First-principles data

Calculations on a slab model of the tetragonal HfO2 (001) surface (P42/nmc, free-standing, 8 cation layers) (indexed with a = 3.6 Å, b = 3.6 Å, c = 5.2 Å, slab cell relaxed in plane, per-area values normalized to the as-cut area, no adsorbates) with r2SCAN on r2SCAN+rVV10 geometries (remark: not checked against measurements; the film left that phase as it relaxed, and what it became depends on the search) yield a surface excess energy per unit area relative to the parent crystal, averaged over both sides of 0.915 J/m2, a ΔE_tot w.r.t. the bulk P21/c phase of 329.0 meV per cation and an absolute difference in E_vac between the top and bottom surfaces of 0.00 eV.